W3Zr3Ge2Si in P-62m | rMS-RPBEl | electronic density of states near the Fermi level (within about 0.2 eV) 0.986 states/eV per atom
ZnCuPtTa in F-43m | optB88-vdW | electronic density of states near the Fermi level (within about 0.2 eV) 0.333 states/eV per atom | average Fermi velocity 2.923 10⁵ m/s